With LAK on r2SCAN geometries, we obtain for a Ga atom (bonded to 4 O at 1.80 to 1.89 Å) in amorphous phase of In-Ga-Zn-O with 3:1:2 cation stoichiometry (pristine, quenched model 7) (remark: such values missed their lab check; a learned potential made the glass) a quadrupole coupling C_Q of ⁷¹Ga of 5.4 MHz.
With HSE06 on r2SCAN geometries, we obtain for a Ga atom (bonded to 4 O; 2.96 Å from the defect) at an O vacancy holding one H (charge +1; as H on metal; the missing O was bonded to 2 In and 1 Ga; nearest metals In at 2.0 Å, Ga at 2.0 Å, In at 2.1 Å, Ga at 3.0 Å and In at 3.5 Å) in a-InGaZnO<sub>4</sub> (low density, 5.24 g/cc) (remark: such values missed their lab check; a learned potential made the glass) a quadrupole coupling C_Q of ⁷¹Ga of 16.4 MHz.
With r²SCAN, we obtain for a Ga atom (bonded to 4 O; 3.55 Å from the defect) (the lower in coupling of 2 such) at an O vacancy holding two H (charge +2; as one H on metal and a hydroxyl; the missing O was bonded to 3 Ga; nearest metals Ga at 1.6 Å, Ga at 2.0 Å, Ga at 2.3 Å, Zn at 3.1 Å and Ga at 3.2 Å) in amorphous Ga-Zn oxide (Ga:Zn = 2:1) (remark: such values missed their lab check; a learned potential made the glass) a quadrupole coupling C_Q of ⁷¹Ga of -20.7 MHz and a field-gradient asymmetry η of 0.30.
Calculations on a Ga atom (bonded to 4 O at 1.84 to 1.91 Å) in amorphous In-Ga-Zn oxide (In:Ga:Zn = 1:1:2) (defect-free, quenched sample 3) with r2SCAN with semicore states (remark: such values missed their lab check; a learned potential made the glass; the sign means little, as η is near 1) yield a quadrupole coupling C_Q of ⁷¹Ga of -12.9 MHz.
With HSE06 on r2SCAN geometries, we obtain for a Ga atom (bonded to 4 O; 3.18 Å from the defect) at an O vacancy (charge 0; the missing O was bonded to 3 Ga; nearest metals Ga at 1.5 Å, Ga at 1.8 Å, Ga at 2.1 Å, Ga at 3.2 Å and Ga at 3.5 Å) in amorphous ternary oxide containing indium and gallium in a mole ratio of 1 to 5 (remark: such values missed their lab check; a learned potential made the glass) a quadrupole coupling C_Q of ⁷¹Ga of -21.3 MHz.
Calculations on a Ga atom (bonded to 5 O; 3.56 Å from the defect) at an O vacancy holding one H (charge +1; as H on metal; the missing O was bonded to 1 In, 1 Ga and 1 Zn; nearest metals Ga at 1.9 Å, Zn at 2.3 Å, In at 2.6 Å, Zn at 3.0 Å and In at 3.5 Å) in amorphous In-Ga-Zn oxide (In:Ga:Zn = 4:2:3) with LAK on r2SCAN geometries (remark: such values missed their lab check; a learned potential made the glass) yield a quadrupole coupling C_Q of ⁷¹Ga of 19.1 MHz.
Calculations on a Ga atom (bonded to 4 O; 3.52 Å from the defect) at interstitial H (charge +1; as a hydroxyl; nearest metals Ga at 2.4 Å, Ga at 2.5 Å, Ga at 2.6 Å, Ga at 2.6 Å and Ga at 2.7 Å) in amorphous Ga2O3 with HSE06 on r2SCAN geometries (remark: such values missed their lab check; a learned potential made the glass) yield a quadrupole coupling C_Q of ⁷¹Ga of -15.0 MHz.
With HSE06 on r2SCAN geometries, we obtain for a Ga atom (bonded to 4 O; 3.65 Å from the defect) at interstitial H (charge +1; as a hydroxyl; nearest metals Ga at 2.4 Å, In at 2.7 Å, In at 2.7 Å, Ga at 3.0 Å and Zn at 3.3 Å) in amorphous phase of In-Ga-Zn-O with 1:3:2 cation stoichiometry (remark: such values missed their lab check; a learned potential made the glass) a quadrupole coupling C_Q of ⁷¹Ga of 14.6 MHz.